Computed values

[HSE] Cu2HgSiS2TeSe (P1), -3% biaxial strain in the (001) plane: conduction-band effective mass = 0.16 mₑ
[PET-OMat-S (machine-learned potential)] Sr3PbH2 (Cmcm): V/N = 28 Å³ per atom
[GGA-PBEsol] HoCsSe2 (R-3m): V/N = 31 Å³ per atom
[rev-vdW-DF2] SnAu2SbBi2 (Cm) (remark: doubtful: it includes the strain energy of another functional's geometry): E_form = 0.0 eV/atom
[GGA-PBEsol] Al2In4SbPAs4 (Cm): lowest q = 0 optical phonon frequency ν_opt (minus sign if imaginary) = 45.05 cm^-1
[GGA-PBEsol] PbSrSc4O8 (P-31m): E_form = -2.9 eV/atom
[revTPSS] CoNiAl4O8 (F-43m) (remark: not the ground state; doubtful: it includes the strain energy of another functional's geometry): E_form = -2.4 eV/atom
[M06-SX] Hf3PtSe8 (P1), -3% biaxial strain in the (001) plane, other dimensions held: theoretical electronic band gap = 1.0 eV
[HSE] Mn2Zn5Ga (Pbam): magnetic moment per atom = 0.9 μB/atom
[GGA-PBEsol] Ni2CoCuIn2 (P3m1): crystal density = 9.644 g/cc, mean distance to the closest neighbouring atom = 2.546 Å, length of lattice vector a = 4.231 Å, unit-cell edge length c = 5.216 Å, ⟨dNN⟩ (Co site, 14-fold coordination) = 2.761 Å
[r²SCAN] Y3In5 (Cmmm): E_form = -0.6 eV/atom
[HSE] PtPdSi2 (P4/mmm): N(E) within ~0.2 eV of EF = 0.274 states/eV per atom, mean magnitude of the group velocity on the Fermi surface = 10.85 10⁵ m/s